Simulation summary

Crystal, Case, Functional, Remark, BE(Sn 3d5/2) relative to the Fermi edge with single-line experimental calibration [eV]
clean Cu(111), "Sn atom (bonded to 4 F) of intact adsorbed SnF4, at a coverage of 1.14/nm²", r²SCAN ΔSCF on r²SCAN+rVV10 geometries, "its lab check passed, but had no case like this; partly dissociated, with a bond stretched by over 18%; its calibration, in a metal, may not carry over", 486.74